| formula | space group | method | remark | E_form [eV per atom] | experimental value |
|---|---|---|---|---|---|
| rhombohedral Cr2Se3 | R-3 | PBEsol | doubtful: it includes the strain energy of another functional's geometry | -0.46 | Cr2Se3 (phase not stated): formation enthalpy -268 kJ/mol, or -0.556 eV/atom (derived from transport rate data, chemical transport rates) |